Simulation summary

Formula; Space group; Method; Result
LaRhIn4Si2; P4/mmm; PET-MAD-S 1.6 (machine-learned potential); bulk elastic modulus 83 GPa
Cr8Al; I4/mmm, #139; PET-OMat-S (machine-learned potential); "Voigt–Reuss–Hill shear modulus 102.7 GPa; VRH Young's modulus 258.2 GPa; elastic stiffness constant C11 330.8 GPa; elastic stiffness constant C12 106.0 GPa; elastic stiffness constant C13 89.87 GPa; elastic stiffness constant C33 359.9 GPa"